Ag2Ga2Te3S (C2), (110) surface, ending in Ag over Te, from the bulk band edges by r2SCAN+rVV10 → electron affinity (EA) 4.30 eV
orthorhombic antimony selenide (Pnma), (001)-oriented surface, terminated by Se over Sb, from the bulk band edges by HSE06 → electron affinity (EA) 4.41 eV [measured: Sb2Se3 (Pnma): electron affinity = 4.15 eV]
tetragonal HgCuAgSiS<sub>4</sub> (I-4), (112)-oriented surface, terminated by a half layer of S over S and AgCuHgSi, from the bulk band edges by r²SCAN → electron affinity (EA) 5.32 eV
AuSnF6 (P-1), (212) surface, ending in F over 2 F, from the bulk band edges by r2SCAN+rVV10 → electron affinity (EA) 7.02 eV